Simulation summary

1. SrOsF6 (space group R-3m): r2SCAN meta-GGA largest on-site spin moment 1.202 μB
2. rhombohedral NiCr2TiSe6 (nickel chromium titanium selenide) (space group R3, no. 146): MS0 largest on-site spin moment 2.920 μB
3. tetragonal NdSF (space group P4/nmm, no. 129): DFT-LDA largest on-site spin moment 3.230 μB
4. rhombohedral PbRhF6 (lead rhodium fluoride) (space group R-3m, no. 166): HSEsol largest on-site spin moment 0.746 μB